DFT results

formula	space group	method	energy of formation [eV/atom]
monoclinic C8H4N2	No. 14	r2SCAN+rVV10	0.17
rhombohedral Ba3MnThS6	No. 167	r2SCAN+rVV10	-2.22